{"formula": "protolytic elimination of HCl from WH2Cl4 + H2 to form WH3Cl3 in the gas phase", "xc": "r²SCAN-D4//ωB97X-D3(BJ)", "remark": "the same calculation in ωB97M-V missed its lab check on transition metals' reaction enthalpies", "reaction enthalpy at 298 K [kJ/mol]": 46.0}
{"formula": "Si(110) with a monolayer of H (one on each outermost Si atom)", "case": "etch step (*Si)SiF3 + F2(g) → *SiF + SiF4(g) (F2 breaking the last Si-Si back bond; once the site has reacted with 2 HF), 1.25 nm² supercell", "xc": "HSE06-D3(BJ)//r²SCAN+rVV10", "remark": "its k-points omit Γ, so the gap may be too wide", "theoretical gap of the thin slab with its surface states (before the step) [eV]": 2.50, "highest occupied level of the slab (before the step, relative to vacuum) [eV]": -5.79, "lowest unoccupied level of the slab (before the step, relative to vacuum) [eV]": -3.29}